DFT results

compound; space group; case; method; remark; result
Cu₅MgSc₆; Cmmm; (010)-oriented surface, film thickness 6.9 Å; r²SCAN; doubtful; D(E) averaged from about 0.2 eV below to about 0.2 eV above E_F 0.897 states/eV per atom
Cd₂Cl₆Mg; -; neutral missing Cl atom (next to 3 Cd) in a sheet, simulation box of 27 atoms; r²SCAN; -; "total magnetic moment per cell 1 Bohr magnetons; highest spin magnetic moment among all atomic sites 0.130 Bohr magnetons"